DFT results

formula  system  theory  remark  result
a 4-atom Ru cluster on α-cristobalite SiO2(101) with 4.9 single silanols per nm²  lowest form found, unreacted with the surface  PBEsol  the same calculation in r2SCAN+rVV10 missed its lab check; rests on an intact structure that is metastable against reacting with the surface  formation energy per atom with respect to bulk metal 3.74 eV; E_bind per atom, free-atom reference (positive = stable) 4.03 eV; energy to split into supported clusters of 2 and 2 atoms 5.14 eV
Co6 cluster adsorbed on the clean (-111) surface of monoclinic HfO2  lowest-energy structure found, unreacted with the surface  rev-vdW-DF2  the same calculation in r2SCAN+rVV10 missed its lab check; a cluster changed between flat and heaped in this method; the flat form isn't level  formation energy per atom with respect to bulk metal 1.73 eV; E_bind per atom, free-atom reference (positive = stable) 3.44 eV; energy to split into supported clusters of 4 and 2 atoms 2.23 eV; energy to split into supported clusters of 3 and 3 atoms 2.12 eV